MoTc2 [P63/mmc] / r2SCAN meta-GGA / total magnetic moment per atom 0.0 μ_B/atom
rhombohedral sodium nickel fluoride (NaNiF3) [R3] / r2SCAN meta-GGA / total magnetic moment per atom 0.0 μ_B/atom; vs observed: NaNiF3 (phase not stated): saturation moment per atom 0.0118 μB (in a saturating field, 77 K, weak ferromagnetic moment of canted antiferromagnet)
tetragonal KOsCl6 [I-4] / r2SCAN meta-GGA / total magnetic moment per atom 0.0 μ_B/atom
triclinic Na2Al3AsTe4 [P1] / HSEsol / total magnetic moment per atom 0.0 μ_B/atom
Na2ZnCl4 [I-4] / r2SCANh / total magnetic moment per atom 0.0 μ_B/atom
monoclinic RbCr2O4 [P2_1/m] / DFT (PBE) / total magnetic moment per atom 0.7 μ_B/atom
orthorhombic CeNb2O6 [Pnma] / r2SCAN+U (remark: the magnetic order is undecided) / total magnetic moment per atom 0.2 μ_B/atom
orthorhombic WReCo2Si2 [Cmc2_1] / r2SCAN meta-GGA / total magnetic moment per atom 0.0 μ_B/atom
LiAlSiO4 [Imma] / r2SCAN meta-GGA / total magnetic moment per atom 0.0 μ_B/atom
triclinic Cs3Fe3Ru2O12 [P1] / r2SCAN+U / total magnetic moment per atom 0.5 μ_B/atom
Co3CuBe2Si2 [P-4m2] / r2SCAN meta-GGA / total magnetic moment per atom 0.2 μ_B/atom
monoclinic AgAuSnTe3 [Cc] / HSE06 hybrid DFT / total magnetic moment per atom 0.0 μ_B/atom